DFT results

Formula, Space group, Functional, Computed band gap of the monolayer [eV]
C14H16MnN2O6, "P21/c, No. 14", HSE06 hybrid DFT, 3.40